{"compound": "CaSc2Te4", "space_group": "No. 97", "method": "MS-B86bl", "harmonic average of the effective mass of holes over crystal directions [m_e]": 0.687}